* HfSeTe, 2D sheet, biaxially strained in plane by +1.2%: r2SCAN meta-GGA electron affinity 4.9 eV
* GST124, 2D sheet: vdW-DF-cx (remark: doubtful) electron affinity 4.2 eV
* gallium selenide, 2D sheet: HSE06 hybrid DFT electron affinity 3.3 eV
* phosphorus trioxide, 2D sheet: PBEsol+D3(BJ) electron affinity 2.4 eV
* Bi4Se3Te3, sheet, on the lattice of Bi4S3Te3: DFT (PBE) electron affinity 4.6 eV
* lead selenite, 2D sheet: DFT (PBE) electron affinity 1.9 eV